When an unsupported 8-cation-layer HfO₂ (110) slab cleaved from the tetragonal P42/nmc phase (indexed on a 3.6 × 3.6 × 5.2 Å cell, with 2 × (O replaced by 2 F) on each face per 26 Å² cell) is calculated with r²SCAN+rVV10 (remark: not checked against measurements; it may have no barrier to the lower form; only metastable), the mean bond distance from F to its 2 nearest-neighbor cations at the surface where the vacuum level is lower is 2.10 Å, the average Bader charge Q_B of fluorine with 2 neighbouring cations at the face where the vacuum level is lower is -0.74 e, the mean bond distance from O to its 3 nearest-neighbor cations at the surface where the vacuum level is lower is 2.09 Å and the average Bader charge Q_B of oxygen with 3 neighbouring cations at the face where the vacuum level is lower is -1.32 e.
When a free-standing (001) slab of polar orthorhombic (Pca21) Hf₀.₅Zr₀.₅O₂ with 6 cation layers (polar axis c, Hf and Zr in alternate planes, 1×2 cell, with 3 × (F⁻ added on the positive face and O replaced by F on the negative face) per 53 Å² cell) is calculated with r²SCAN+rVV10 (remark: not checked against measurements; it may have no barrier to the lower form; only metastable), the average metal–fluorine bond distance for F bonded to 2 cations at the negatively poled surface is 2.17 Å, the Bader charge averaged over F atoms bound to 2 cations on the face with negative polarization charge is -0.76 e, the average metal–oxygen bond distance for O bonded to 2 cations at the negatively poled surface is 1.97 Å, the Bader charge averaged over O atoms bound to 2 cations on the face with negative polarization charge is -1.22 e, the average metal–oxygen bond distance for O bonded to 3 cations at the negatively poled surface is 2.15 Å and the Bader charge averaged over O atoms bound to 3 cations on the face with negative polarization charge is -1.33 e.